Computed values

Q: What does r²SCAN give for CaF₄Rb₂ in I4/mmm, tetragonal?
A: The mean atomic volume is 19.6 A^3/atom.

Q: What does PBEsol+D3 give for ordered MgSi₁.₅Ge₀.₅O₅ in P1̄, triclinic?
A: The average electron effective mass is 0.43 m_0.